r²SCAN predicts that Mg₂CoGe in P6₃/mmc, no. 194 has a bare Drude plasma energy of 4.21 eV, a minimum Drude plasma frequency over polarization directions of 0.82 eV, a lowest plasmon energy ħω_pl of 15.69 eV, a solar absorptance α_s (opaque) of 46 %, a daylight transmittance of a 10 nm film of 31 % and an energy width ΔE of the hyperbolic window of 0.22 eV.